When polar orthorhombic (Pca21) Hf0.5Zr0.5O2 with Er on 6.25% of the cation sites and compensating vacancies on 1.56% of the O sites ((001) film at +2% biaxial strain, one quasi-random Hf15Zr15Er2O63 cell, uniform polarization reversal through the tetragonal structure) is calculated with r²SCAN (remark: not checked against measurements; the tetragonal structure is no minimum here, so the path may pass by others), the energy of the reversed state relative to the start, with the dopants left in place is 12.8 meV per formula unit and the spontaneous polarization (half the charge switched along c) is 39.5 μC/cm².

When the etch step (*CH2)Si(CH3)3 + HCl(g) → *CH3 + SiCl(CH3)3(g) (HCl breaking the last Si-C back bond) on SiO₂(101) surface in the α-cristobalite phase with a silanol number of 4.9 OH/nm² (single silanols) (A_cell = 1.63 nm²) is calculated with r2SCAN+rVV10, the highest occupied level of the slab (before the step, relative to vacuum) is -7.14 eV, the lowest unoccupied level of the slab (before the step, relative to vacuum) is -1.37 eV, the highest occupied level of the slab (after the step, with any gaseous product gone, relative to vacuum) is -7.97 eV and the lowest unoccupied level of the slab (after the step, with any gaseous product gone, relative to vacuum) is -1.39 eV.

We ran r²SCAN on the 12 non-hydroxyl O atoms (those within 4 Å of the defect) at interstitial H (charge +1; as a hydroxyl; nearest metals Zn at 2.5 Å, In at 2.7 Å, Zn at 2.7 Å, In at 2.8 Å and In at 3.5 Å) in amorphous In-Ga-Zn-O (In:Ga:Zn = 2:1:2) (remark: not checked against measurements; a learned potential made the glass; includes a lasting rearrangement of the glass; without the cell's charged background, about 0.2 eV higher per unit of positive charge) and found that its mean initial-state O 1s binding-energy shift (relative to the same atoms without the defect) is 0.04 eV.

We ran r2SCAN+rVV10 on the etch step (*Ge)(*Si)GeH2 + H(g) → (*Si)GeH3 + *Ge• (H• breaking the Ge-Ge back bond; once the site has reacted with 1 H2) on H-terminated Si₀.₅Ge₀.₅(100)-(2×1) with one H per dimer atom (at a site with one Ge that starts bonded to H at 1.53, H at 1.54, Si at 2.39 and Ge at 2.43 Å, whose 2.43 Å bond breaks, 1.22 nm² cell) (remark: this method missed its lab check on barriers; for an etchant aimed at that atom, though a free one may go elsewhere; no saddle was found; one random arrangement of the alloy; semilocal DFT tends to lower or remove radicals' barriers) and found that its activation barrier (from the start of the path) is 0.00 eV.